We ran DFT (r2SCAN) on CoAu$_3$C$_6$N$_6$ (No. 162) (remark: doubtful: two programs disagree under PBEsol) and found that its density ρ is 4.524 g/cm³, its a-axis lattice constant is 6.991 angstrom, its unit-cell parameter c is 6.989 angstrom and its mean Au-site bond distance (CN = 2) is 1.954 angstrom. We ran DFT (r2SCAN) on ScCoBC (No. 6) (Pm configuration, 100% heteroatomic pairs) and found that its density ρ is 4.775 g/cm³, its average distance from each atom to its closest neighbor is 1.823 angstrom, its a-axis lattice constant is 4.601 angstrom, its b lattice parameter is 3.340 angstrom, its unit-cell parameter c is 17.21 angstrom and its cell angle beta (conventional cell) is 90.91 °.